When a Sn-for-Si substitution in Ti₂SiN (space group P6₃/mmc, No. 194) (on 1 of 8 sublattice sites) is calculated with r2SCAN meta-GGA, the substitution energy is 0.98 eV.

We ran HSE06 hybrid DFT on Cd₂GeTe₄ (space group I4̄2m, No. 121) and found that its density ρ is 5.365 g cm⁻³, its mean nearest-neighbour distance is 2.665 Å and its average bond length from Cd to its 4 closest atoms is 2.847 Å.

We ran MACE-MPA-0 (machine-learned potential) on TiGeO₄(100) (space group I4̄m2, No. 119) (d_slab = 5.6 Å) and found that its E_surf is 0.71 J/m^2.

We ran r2SCAN meta-GGA on a Si-for-vanadium substitution in HfV₂WO₁₀ (space group P4, No. 75) (on 1 of 4 sublattice sites) (remark: doubtful) and found that its cell spin magnetic moment is 1 Bohr magnetons and its maximum local spin moment is 0.353 Bohr magnetons.

When Nb substituting for Zn (site 2 of 4) in 8H-ZnS (space group P63mc) (1 in 24) is calculated with DFT (PBEsol) (remark: doubtful), the substitution energy is 2.73 eV.

We ran r2SCAN meta-GGA on Sn substituting for Cu in Ba2CuO3 (space group Immm) (1 in 5) and found that its substitution energy is -0.10 eV.

We ran BEEF-vdW on the (110) surface of Mg3Zn2Sn (space group P4/mmm) (7.0 Å film) (remark: doubtful: it includes the strain energy of another functional's geometry) and found that its E_surf is 0.57 J/m^2.

We ran DFT (PBEsol) on a Sb-for-Si substitution (site 4 of 4) in SiO₂ (space group C2, No. 5) (doped with 25% antimony) and found that its a-axis lattice constant is 6.960 Å, its lattice parameter b is 13.29 Å, its c-axis lattice parameter is 5.012 Å, its average distance from the dopant site to its 4 nearest neighbors is 1.976 Å and its volumetric strain based on volume per atom is 3.204 %.

When Si substituting for Cr (14-fold site) in Cr (space group Pm-3n) (1 in 32) is calculated with PET-OMAD-S (machine-learned potential), the substitution energy is -0.96 eV.

We ran MACE-MPA-0 (machine-learned potential) on BaRu2O6 (space group P-31m) and found that its Hill shear modulus is 27.38 GPa, its Hill Young's modulus EH is 73.99 GPa, its C11 is 171.8 GPa, its C12 is 104.8 GPa, its C13 is 42.94 GPa and its C33 is 91.64 GPa.

We ran r²SCAN+SOC on neutral antisite Ta on the Nb sublattice in Ta₄Nb₂C₃ (space group P31m, No. 157) (supercell size: 27 atoms) and found that its DOS within ~0.4 eV of EF is 0.244 states/eV per atom.

We ran DFT (PBEsol) on Pd₈SbTe₂(100) (space group C2/m, No. 12) (d_slab = 7.1 Å) and found that its E_surf is 0.66 J/m^2.